trigonal Rb2LiLu(BO3)2 in P-3m1 by HSE06 -> computed least direct gap 5.78 eV, density 4.94 g/cm³
orthorhombic NaCoO2 in Pna2_1 by r2SCAN -> largest altermagnetic splitting 0.09 eV, mean altermagnetic splitting 0.022 eV, lead of the best altermagnetic order over the best other 115.8 meV per magnetic atom
CuUN2 in R-3m by r2SCAN -> net magnetic moment 0.00 μB/atom
orthorhombic PuF4 in Ccc2 by r2SCAN -> net magnetic moment 0.80 μB/atom
triclinic Cu5F14 in P-1 by r2SCAN -> density 4.62 g/cm³, cohesive energy 3.34 eV/atom
MnIrGe in Pnma by r2SCAN -> largest atomic moment 3.96 μB, magnetisation 1.02 T, size of the spin polarisation at Fermi level 37 %, lead of parallel spins over the best other order 56 meV per magnetic atom
cubic KNbO3 in Pm-3m by PBE -> shear modulus 114 GPa, Young's modulus 281 GPa
tetragonal SbOBr in P4/nmm by HSE06 -> computed least direct gap 2.91 eV
tetragonal VMnNi2As2 in P-4m2 by r2SCAN -> formation energy -0.39 eV/atom
monoclinic AgCrF3 in C2/c, start: HSE06 by G₀W₀@HSE06 -> band gap by G0W0 from HSE06 2.19 eV, least direct gap within one spin by G0W0 from HSE06 2.34 eV, splitting of the conduction edge between the spins by G0W0 from HSE06 0.00 eV, splitting of the valence edge between the spins by G0W0 from HSE06 0.00 eV
monoclinic Cr5S3Cl4 in Cm by r²SCAN+rVV10 -> volume 18.8 Å³/atom
tetragonal MoFeGe3 in P-4c2 by r2SCAN -> computed band gap 0.00 eV
cubic HoRh in Pm-3m by PBE (remark: 4f moments left out) -> net magnetic moment 0.00 μB/atom
hexagonal LaRh3Pb2 in P6/mmm by r2SCAN -> computed band gap 0.00 eV
CrMnB8 in P2/m by r2SCAN -> net magnetic moment 0.08 μB/atom
monoclinic TlInCl4 in P2/c by HSEsol -> formation energy -1.18 eV/atom